- Sc6GeTe2S3 [C2]: r2SCAN meta-GGA average distance from S to its 6 nearest neighbors 2.706 Å, average distance from Te to its 6 nearest neighbors 2.889 Å